First-principles data

Q: What does HSE12s give for monoclinic BaO4(100) surface (space group C2/c) (4.9 Å film) (remark: doubtful: this k-mesh is coarse for a metal)?
A: The ionization potential is 5.18 eV.

Q: What does PET-MAD-S 1.6 (machine-learned potential) give for rhombohedral Hf5ZrS3 (space group R3)?
A: The mean atomic volume is 19.5 Å³ per atom.

Q: What does DFT-PBEsol give for a neutral Si-on-Ge antisite in orthorhombic La5GeSi2 (space group Fmmm) (32-atom cell)?
A: The mean density of states in a window of roughly ±0.4 eV centred on EF is 0.936 states/eV per atom.

Task: estimate the r2SCAN+D3(BJ)-ATM result for a neutral vacancy on the Ge sublattice in orthorhombic ordered Sn0.5Ge0.5InP2 (space group Fmm2) (32-atom cell, from the pure elements) (remark: doubtful).
Answer: formation energy 0.97 eV

Q: What does DFT-PBEsol give for a neutral Fe vacancy (next to 3 Fe, 1 Mn and 8 Ni) in Mn2Fe3Ni5 (space group P2/m) (30-atom cell) (remark: doubtful: the cells may be in different spin or electronic states, so their differences needn't come from the stated change)?
A: The mean density of states in a window of roughly ±0.4 eV centred on EF is 1.005 states/eV per atom.

Q: What does DFT-HSE06 give for monoclinic ordered Mg0.125Hg0.125Cd0.75S0.5Se0.5 (space group Pm)?
A: The average distance between Hg and its 4 nearest neighbours is 2.634 angstrom and the average distance between Mg and its 4 nearest neighbours is 2.537 angstrom.

Q: What does DFT-r2SCAN give for tetragonal Ni4AgAl5(101) surface (space group P4/mmm) (11.3 Å film)?
A: The electron work function is 4.33 eV.

Task: estimate the DFT-r2SCAN result for a Ca-for-Pd substitution in pyrite-type palladium diselenide (1 in 8) (remark: doubtful).
Answer: ΔE_sub -2.65 eV

Task: estimate the HSEsol result for tetragonal Ti6C2O(001) surface (space group P4_2/mnm) (13.7 Å film).
Answer: electron work function 3.24 eV

Q: What does DFT-r2SCAN give for a Pt-for-Co substitution in tetragonal Fe6CoNi5 (space group P4/mmm) (1 in 4)?
A: The mean density of states in a window of roughly ±0.4 eV centred on EF is 0.708 states/eV per atom, the spin polarization ratio near the Fermi energy is -62.76 %, the total spin moment per cell is 87.75 Bohr magnetons and the maximum spin magnetic moment on a single atom is 2.999 Bohr magnetons.

Task: estimate the DFT-PBEsol result for Zr2CoGe2 (space group C2/m).
Answer: ΔEf -0.83 eV/atom

Q: What does DFT-HSE06 give for an As-for-Si substitution in orthorhombic TiPdSi (space group Pnma) (1 in 16) (remark: doubtful: it includes the strain energy of another functional's geometry)?
A: The ΔE_sub is 0.00 eV.

Q: What does N12 give for a neutral In-on-Mn antisite (next to 4 Co and 4 Mn) in cubic Mn2CoIn (space group F-43m) (32-atom cell, from the pure elements) (remark: doubtful: it includes the strain energy of another functional's geometry)?
A: The formation energy is 0.65 eV.

Q: What does HISS give for a 2D sheet of InGa5Te3Se3 (remark: doubtful)?
A: The electron affinity is 3.32 eV.

Q: What does DFT-HSE06 give for the (11-20) surface of SrCaSi4 (space group P-3m1) (5.9 Å film)?
A: The calculated bandgap energy is 0.00 eV.

Task: estimate the DFT-PBEsol result for a Zn-for-Pd substitution in tetragonal Ca2PtPd (space group P4/mmm) (1 in 8).
Answer: mean density of states in a window of roughly ±0.4 eV centred on EF 0.304 states/eV per atom

Q: What does TM give for a Ni-for-Cu substitution in chalcopyrite CuBS2 (1 in 8)?
A: The total spin moment per cell is 0.999 Bohr magnetons and the maximum spin magnetic moment on a single atom is 0.720 Bohr magnetons.

Q: What does rMS-RPBEl give for Ga substituting for Si in CaRuPtSi2 (space group I-4m2) (1 in 10) (remark: doubtful: it includes the strain energy of another functional's geometry)?
A: The ΔE_sub is 0.53 eV.

Q: What does DFT-PBEsol give for a N-for-C substitution (site 5 of 7) in rhombohedral Ti3TaNb3C7 (space group R3m) (4.76% N)?
A: The mean density of states in a window of roughly ±0.4 eV centred on EF is 0.305 states/eV per atom.

Q: What does DFT-r2SCAN give for orthorhombic LaRu2B2 (space group Fddd)?
A: The cell parameter a is 6.500 angstrom, the b is 9.169 angstrom, the lattice parameter c is 10.15 angstrom, the density ρ is 7.966 g cm⁻³, the mean nearest-neighbour distance is 2.269 angstrom and the separation of the closest pair of atoms is 2.098 angstrom.

Q: What does DFT (LDA) give for Mg3AlSc2Cd2 (space group Immm)?
A: The mean density of states in a window of roughly ±0.4 eV centred on EF is 0.501 states/eV per atom.

Q: What does DFT-HSE06 give for NbAu (space group Cmme)?
A: The mean density of states in a window of roughly ±0.4 eV centred on EF is 0.517 states/eV per atom.

Q: What does DFT-PBEsol give for monoclinic K2TeBr4I2 (space group C2/m)?
A: The calculated bandgap energy is 1.71 eV.

Task: estimate the DFT-HSE06 result for rhombohedral Y2Pt6P(0001) surface (space group R-3m) (11.3 Å film) (remark: doubtful).
Answer: electron work function 4.67 eV